DFT results

Y2Ti3O7S2 (#36), wavelength: 500 by HSE06 with independent particles → ion-clamped IPA dielectric constant computed on HSE06 bands 4.96